Calculated properties

hydrolysis of the Ge-Ge bond in Ge(GeH$_{3}$)F$_{2}$-GeH$_{3}$ (a cluster model of germanium) in aqueous solution, direct reaction in pure water with 3 more waters included explicitly, no intermediate adduct; ωB97M-V/SMD//B3LYP-D4 (remark: this method missed its lab check); electronic energy of the reactant complex relative to the separated reactants -26.7 kJ/mol; electronic energy of the first transition state relative to the separated reactants (Ge-O forms, Ge-Ge breaks and H transfer) 98.9 kJ/mol; electronic energy of the intermediate relative to the separated reactants (with the bond broken and a new group on the center) 92.6 kJ/mol; electronic energy of the second transition state relative to the separated reactants (H transfer) 94.0 kJ/mol; electronic energy of the product complex relative to the separated reactants -33.6 kJ/mol